DFT results

AuCo₂Sn₄ (R3̄m) by PET-OMat-S (machine-learned potential) -> B0 93 GPa
Hf₂Sn (P6₃/mmc) by HSE06 -> B0 120 GPa